DFT results

- MgRu$_2$Al$_2$ (P4/mbm): DFT-r2SCAN ε′(633 nm) -0.69, imaginary part of the dielectric function at 633 nm 15